Simulation summary

1. Ta2SnMoS6Se2 in Pm, 2 + 2 superlattice: r²SCAN+rVV10 mean Mo–neighbor distance (6 nearest neighbors) 2.490 angstrom, mean Sn–neighbor distance (6 nearest neighbors) 2.631 angstrom